First-principles data

NaMnIO$_{6}$ (space group #148); DFT-r2SCAN; largest atomic moment: 2.46 μB; magnetisation: 0.00 T; lead of parallel spins over the best other order: -4 meV per magnetic atom